DFT results

## MgZnSe2 (No. 156)
DFT-PBE results
lowest optical phonon frequency at Γ (imaginary shown as negative): 37.63 cm⁻¹